- TiNbC$_2$ (titanium niobium carbide) (space group P4/mmm), (110) surface plane, 6.6 Å thick film: DFT (r2SCAN) density of states N(E) averaged over approximately E$_F$ ± 0.2 eV 0.261 states/eV per atom
- ordered Sn$_{0.2}$Ge$_{0.8}$S$_{0.4}$Te$_{0.6}$ (space group Cm): DFT-PBEsol calculated largest eigenvalue gap in the neighborhood of the Fermi level 0.294 eV, calculated gap between the highest occupied and lowest unoccupied levels 0.294 eV